First-principles data

According to PET-OMat-S (machine-learned potential), Zr4PtZn (C2/m, #12) has a ΔE_f of -0.45 eV atom⁻¹.